{"formula": "ZrTiSi4", "sg": "Amm2", "xc": "PBEsol", "density of states within about 0.2 eV of the Fermi level [states/eV per atom]": 0.229}
{"formula": "InHF2", "sg": "#123", "case": "-1.5% biaxial strain in the (001) plane", "xc": "GW (G0W0 from PBE)", "computed band gap [eV]": 3.4}
{"formula": "Pb2TiSnO6", "sg": "#123", "xc": "PBEsol", "computed smallest direct gap [eV]": 2.096}
{"formula": "Ru3Co2Ni", "sg": "Cmmm", "xc": "PBEsol", "density of states within about 0.2 eV of the Fermi level [states/eV per atom]": 1.245, "spin polarisation near the Fermi level [%]": 3.01, "largest spin moment on one atom [μB]": 0.825}